Calculated properties

compound, case, theory, remark, result
"cleavage by two HF of the Si–O bond of Si(NH2)2(OH)–OSiH3, a silicon oxynitride cluster, in aqueous medium", "associative mechanism, 3 additional explicit waters, preformed etchant complex at 1 mol/L", PBE0-D3(BJ)/SMD//B3LYP-D4, this method missed its lab check, "Gibbs energy of the third intermediate relative to the separated reactants (adduct, 25 °C) -71.2 kJ/mol; Gibbs energy of the fourth transition state relative to the separated reactants (H transfer, 25 °C) -42.5 kJ/mol; Gibbs energy of the fourth intermediate relative to the separated reactants (adduct, 25 °C) -51.6 kJ/mol; Gibbs energy of the fifth transition state relative to the separated reactants (Si-O breaks, 25 °C) -37.8 kJ/mol; Gibbs energy of the product complex relative to the separated reactants (25 °C) -92.7 kJ/mol"
gas-phase abstraction Ti(N(CH3)2)2Cl2 + NH2 → Ti(CH3NCH2)(N(CH3)2)Cl2 + NH3, -, ωB97M-V//ωB97X-D3(BJ), this method missed its lab check on transition metals' reaction enthalpies, reaction enthalpy at 298 K -141.0 kJ/mol; Gibbs energy of reaction at 100 °C and 1 bar -143.1 kJ/mol; Gibbs energy of reaction at 200 °C and 1 bar -143.0 kJ/mol; Gibbs energy of reaction at 300 °C and 1 bar -142.8 kJ/mol; Gibbs energy of reaction at 400 °C and 1 bar -142.5 kJ/mol
D1a WNi4, -, GGA-PBEsol, not checked against measurements, ballistic conductance per area (across the (001) plane) 0.754 ×10¹⁵ S/m²; ballistic conductance per area (across the (100) plane) 0.567 ×10¹⁵ S/m²; ballistic conductance per area (across the (110) plane) 0.570 ×10¹⁵ S/m²; ballistic conductance per area (across the (101) plane) 0.705 ×10¹⁵ S/m²; ballistic conductance per area (across the (111) plane) 0.681 ×10¹⁵ S/m²; ballistic conductance per area (mean over all planes) 0.632 ×10¹⁵ S/m²
amorphous GaZnO_x (Ga/Zn = 5/1), "O atom (bonded to 3 Ga at 1.82 to 2.01 Å), quenched structure 3, no defects", HSE06 on r²SCAN geometries, such values missed their lab check; a learned potential made the glass, quadrupole coupling C_Q of ¹⁷O 7.04 MHz
cubic Y2O3, "nickel incorporated on the yttrium sublattice, charge -1, spin 1, on the Y site with 6 O at a mean 2.28 Å, about S6 symmetry, nucleus: O with 3 Y at 2.22 to 2.29 Å and 1 Ni at 2.24 Å, 2.24 Å from the atom with the most spin, mean of 6 alike", HSE06, -, principal ¹⁷O hyperfine value (smallest in size) -9.56 MHz; principal ¹⁷O hyperfine value (middle in size) -9.59 MHz; principal ¹⁷O hyperfine value (largest in size) -20.6 MHz; core-polarization part of the isotropic ¹⁷O hyperfine coupling 2.29 MHz
polar orthorhombic (Pca21) HfO2 with Na on 6.25% of the cation sites and compensating vacancies on 4.69% of the O sites, "stress-free, one quasi-random Hf30Na2O61 cell", HSE06, not checked against measurements; the polar phase is strongly distorted, lattice constant a 5.219 Å; lattice constant b 5.051 Å; lattice constant c 5.099 Å
"GaN, layered hexagonal, buckling suppressed by constraint, cation-site dopants Zn (16.7%) and Hf (16.7%)", "in-plane cell vectors of the wurtzite phase's (0001) plane scaled by -2% biaxial strain, one special quasi-random Ga32Zn8Hf8N48 cell", GGA-PBEsol, not checked against measurements, lattice constant a 3.195 Å; lattice constant c 5.285 Å
amorphous oxide with a metal composition of In:Ga:Zn = 10:1:1, "O atom (bonded to 4 In; 3.46 Å from the defect) at an O vacancy (charge +2; the missing O was bonded to 2 In and 1 Zn; nearest metals Zn at 1.9 Å, In at 2.2 Å, In at 2.3 Å, In at 3.2 Å and In at 3.5 Å)", r²SCAN, such values missed their lab check; a learned potential made the glass, quadrupole coupling C_Q of ¹⁷O 1.71 MHz; field-gradient asymmetry η 0.45